Computed values

When Zn2In2As2SeS (#6) (2 + 2 superlattice) is calculated with PBEsol, the enthalpy of formation is -0.4 eV/atom.

When Mo2B3 (#63) is calculated with SOGGA, the enthalpy of formation is -0.5 eV/atom.

When Ta4W2TiAl (#123) (1 + 1 superlattice) is calculated with LDA (remark: doubtful: it includes the strain energy of another functional's geometry), the enthalpy of formation is 0.0 eV/atom.

When TiCoNiAl2 (#7) (2 + 2 superlattice) is calculated with PBEsol, the enthalpy of formation is -0.2 eV/atom.

We ran PET-OMat-S (machine-learned potential) on Sc3C (#166) and found that its enthalpy of formation is -0.3 eV/atom.

When TiNbPt2Si2 (P21/c) (2 + 2 superlattice) is calculated with r2SCAN, the enthalpy of formation is -1.0 eV/atom.

We ran HSE06 on UNi4Sn (#216) (remark: doubtful: it includes the strain energy of another functional's geometry) and found that its enthalpy of formation is -0.2 eV/atom.

When CsZnAs (P63/mmc) is calculated with PET-OMAD-S (machine-learned potential), the enthalpy of formation is -0.4 eV/atom.